Calculations on Ir on MgSe-capped InP(110) (cap thickness: 3 atomic layers) with PBEsol yield a log10 of the density of mid-gap states of 12.35 per eV and cm² and a work of separation of 1.09 J/m².
With r2SCAN+rVV10, we obtain for β-silver cadmium iodide [#82] a formation energy of -0.4 eV/atom.
With r2SCAN, we obtain for RbHoO<sub>2</sub> [#166] (remark: 4f moments left out) a magnetic moment of 0.0 μB/atom.
Calculations on CdI2-type vanadium diiodide with r2SCAN+rVV10 yield a formation energy of -0.9 eV/atom. As measured, it has a formation enthalpy of -0.911 eV/atom (CdI2 type, 298 K).
With r2SCAN, we obtain for PbMg(CO<sub>3</sub>)<sub>2</sub> [#155] a volume of 12 Å³/atom.
With r2SCAN, we obtain for a (11-20) slab of MgNi<sub>2</sub>GaGe [#156] (nonmagnetic calculation) a surface energy of 1.2 J/m2.
Calculations on β-PdBi<sub>2</sub> with r2SCAN+rVV10 yield a magnetic moment of 0.0 μB/atom.
With HSE06, we obtain for TlCl3 [Cmcm] a calculated least direct gap of 2.72 eV.
Calculations on a 40 µm, 2×10¹⁵ cm⁻³ doped 2H-GaN drift layer with Band-to-band tunnelling model with HSE06 gap and PBE momentum matrix elements (remark: an upper limit) yield a log10 of the tunnelling current at breakdown of -20 A/cm².
Calculations on Se in strained Al<sub>32</sub>Ga<sub>16</sub>N<sub>48</sub> (ε = +1.3%) with HSE (32% exact exchange) yield an energy over the unstrained binaries of 9 meV per cation.
With r2SCAN, we obtain for Ho2IrPt [P4/mmm] a volume of 20 Å³/atom.
With r2SCAN, we obtain for LaThB<sub>2</sub>C<sub>2</sub> [#12] a density of 7.18 g/cm³, a cohesive energy of 6.75 eV/atom and a states at Fermi level of 0.337 per eV per atom.